[DFT (r2SCAN)] KNb₅O₈ (space group C2/m, monoclinic): total magnetic moment per atom = 0.00 μB per atom